crystal; method; remark; result
amorphous Al68Mg23B9 oxynitride with 9% N; r2SCAN+rVV10; a learned potential made the glass; "mean Born charge (Al) 2.65 e; mean Born charge (B) 2.03 e; mean Born charge (Mg) 2.03 e; mean Born charge (N) -2.09 e; mean Born charge (O) -1.83 e"
glassy Ta0.52Ti0.21Ge0.2Hf0.07O2.26; r2SCAN+rVV10; a learned potential made the glass; "mean Born charge (Ge) 3.95 e; mean Born charge (Hf) 5.25 e; mean Born charge (O) -2.36 e; mean Born charge (Ta) 6.07 e; mean Born charge (Ti) 4.95 e"
glassy Ge0.09As0.19S0.72; r2SCAN+rVV10; a learned potential made the glass; "mean Born charge (As) 1.85 e; mean Born charge (Ge) 2.48 e; mean Born charge (S) -0.79 e"
amorphous N31H26Si23C20 at 2.621 g/cm³; r2SCAN+rVV10; a learned potential made the glass; "mean Born charge (C) -0.20 e; mean Born charge (H) 0.11 e; mean Born charge (N) -2.37 e; mean Born charge (Si) 3.23 e"
amorphous B69Ca21Si10 oxide; r2SCAN+rVV10; a learned potential made the glass; "mean Born charge (B) 2.21 e; mean Born charge (Ca) 2.36 e; mean Born charge (O) -1.62 e; mean Born charge (Si) 3.23 e"
glassy Ta0.67Bi0.17Si0.16O2.25; r2SCAN+rVV10; a learned potential made the glass; "mean Born charge (Bi) 4.16 e; mean Born charge (O) -2.40 e; mean Born charge (Si) 4.00 e; mean Born charge (Ta) 6.08 e"
glassy La0.76Sc0.24O1.5; r2SCAN+rVV10; a learned potential made the glass; "mean Born charge (La) 4.09 e; mean Born charge (O) -2.64 e; mean Born charge (Sc) 3.58 e"
glassy Si0.63Ca0.37O1.63; r2SCAN+rVV10; a learned potential made the glass; "mean Born charge (Ca) 2.34 e; mean Born charge (O) -1.73 e; mean Born charge (Si) 3.10 e"
glassy Zr0.48Ta0.25Si0.16Y0.11O2.07; r2SCAN+rVV10; a learned potential made the glass; "mean Born charge (O) -2.40 e; mean Born charge (Si) 3.67 e; mean Born charge (Ta) 5.76 e; mean Born charge (Y) 3.99 e; mean Born charge (Zr) 5.17 e"
glassy Al0.67Y0.33O1.5; r2SCAN+rVV10; a learned potential made the glass; "mean Born charge (Al) 2.71 e; mean Born charge (O) -2.02 e; mean Born charge (Y) 3.64 e"
amorphous Ge23As7Se39S31; r2SCAN+rVV10; a learned potential made the glass; "mean Born charge (As) 1.76 e; mean Born charge (Ge) 2.46 e; mean Born charge (S) -1.18 e; mean Born charge (Se) -0.81 e"
amorphous Si oxynitride with 13% N; r2SCAN+rVV10; a learned potential made the glass; "mean Born charge (N) -1.94 e; mean Born charge (O) -1.66 e; mean Born charge (Si) 3.18 e"
glassy Ge0.41Si0.25Se0.29S0.05; r2SCAN+rVV10; a learned potential made the glass; "mean Born charge (Ge) 0.74 e; mean Born charge (S) -1.95 e; mean Born charge (Se) -1.83 e; mean Born charge (Si) 1.26 e"
amorphous As38Ge13Se49; r2SCAN+rVV10; a learned potential made the glass; "mean Born charge (As) 0.86 e; mean Born charge (Ge) 2.34 e; mean Born charge (Se) -1.29 e"
glassy In0.62Al0.38O1.5; r2SCAN+rVV10; a learned potential made the glass; "mean Born charge (Al) 2.81 e; mean Born charge (In) 3.19 e; mean Born charge (O) -2.03 e"
glassy Ti0.69Nb0.19Hf0.12O2.095; r2SCAN+rVV10; a learned potential made the glass; "mean Born charge (Hf) 5.63 e; mean Born charge (Nb) 6.37 e; mean Born charge (O) -2.63 e; mean Born charge (Ti) 5.22 e"
amorphous As30Ge24Te26Se20; r2SCAN+rVV10; a learned potential made the glass; "mean Born charge (As) 0.31 e; mean Born charge (Ge) 2.11 e; mean Born charge (Se) -1.70 e; mean Born charge (Te) -0.98 e"
melt-quenched amorphous Sn₂₅.₂In₈Ga₁.₇O₆₅; r2SCAN+rVV10; a learned potential made the glass; "mean Born charge (Ga) 3.04 e; mean Born charge (In) 3.38 e; mean Born charge (O) -2.09 e; mean Born charge (Sn) 4.10 e"
glassy In0.41Sn0.32Zn0.27O1.52; r2SCAN+rVV10; a learned potential made the glass; "mean Born charge (In) 3.28 e; mean Born charge (O) -2.11 e; mean Born charge (Sn) 4.02 e; mean Born charge (Zn) 2.16 e"
glassy Si0.56Ge0.23Na0.21O1.685; r2SCAN+rVV10; a learned potential made the glass; "mean Born charge (Ge) 3.19 e; mean Born charge (Na) 1.09 e; mean Born charge (O) -1.61 e; mean Born charge (Si) 3.15 e"
amorphous H35Si30N25O10 at 2.206 g/cm³; r2SCAN+rVV10; a learned potential made the glass; "mean Born charge (H) -0.27 e; mean Born charge (N) -2.20 e; mean Born charge (O) -1.91 e; mean Born charge (Si) 2.78 e"
glassy aluminum boron silicon oxynitride (B/(Al+B+Si) = 0.38, Si/(Al+B+Si) = 0.23, N/(N+O) = 0.47); r2SCAN+rVV10; a learned potential made the glass; "mean Born charge (Al) 2.80 e; mean Born charge (B) 2.02 e; mean Born charge (N) -2.13 e; mean Born charge (O) -1.85 e; mean Born charge (Si) 3.21 e"
amorphous Sn51In23Hf17Zn9 oxide; r2SCAN+rVV10; a learned potential made the glass; "mean Born charge (Hf) 4.90 e; mean Born charge (In) 3.35 e; mean Born charge (O) -2.17 e; mean Born charge (Sn) 4.10 e; mean Born charge (Zn) 2.23 e"
glassy Ta0.51Si0.34Hf0.15O2.255; r2SCAN+rVV10; a learned potential made the glass; "mean Born charge (Hf) 4.88 e; mean Born charge (O) -2.18 e; mean Born charge (Si) 3.75 e; mean Born charge (Ta) 5.67 e"
glassy Al0.42Mg0.24Hf0.22Y0.12O1.49; r2SCAN+rVV10; a learned potential made the glass; "mean Born charge (Al) 2.82 e; mean Born charge (Hf) 4.63 e; mean Born charge (Mg) 2.08 e; mean Born charge (O) -2.10 e; mean Born charge (Y) 3.72 e"
glassy Al0.61La0.27Nb0.12O1.62; r2SCAN+rVV10; a learned potential made the glass; "mean Born charge (Al) 2.81 e; mean Born charge (La) 4.05 e; mean Born charge (Nb) 5.23 e; mean Born charge (O) -2.12 e"
glassy Al0.75Hf0.15Sr0.1O1.525; r2SCAN+rVV10; a learned potential made the glass; "mean Born charge (Al) 2.74 e; mean Born charge (Hf) 4.40 e; mean Born charge (O) -1.95 e; mean Born charge (Sr) 2.50 e"
glassy silicon zirconium oxynitride (Zr/(Si+Zr) = 0.08, N/(N+O) = 0.17); r2SCAN+rVV10; a learned potential made the glass; "mean Born charge (N) -2.09 e; mean Born charge (O) -1.77 e; mean Born charge (Si) 3.30 e; mean Born charge (Zr) 4.26 e"
glassy Ge0.31As0.11Sb0.16Se0.42; r2SCAN+rVV10; a learned potential made the glass; "mean Born charge (As) -0.44 e; mean Born charge (Ge) 1.93 e; mean Born charge (Sb) 1.46 e; mean Born charge (Se) -1.92 e"
glassy Si0.5Al0.36Ti0.14O1.82; r2SCAN+rVV10; a learned potential made the glass; "mean Born charge (Al) 2.79 e; mean Born charge (O) -1.76 e; mean Born charge (Si) 3.32 e; mean Born charge (Ti) 3.92 e"
glassy silicon boron oxynitride (B/(Si+B) = 0.08, N/(N+O) = 0.92); r2SCAN+rVV10; a learned potential made the glass; "mean Born charge (B) 2.10 e; mean Born charge (N) -2.42 e; mean Born charge (O) -2.07 e; mean Born charge (Si) 3.31 e"
amorphous Al61Ti39 oxide; r2SCAN+rVV10; a learned potential made the glass; "mean Born charge (Al) 3.08 e; mean Born charge (O) -2.17 e; mean Born charge (Ti) 4.62 e"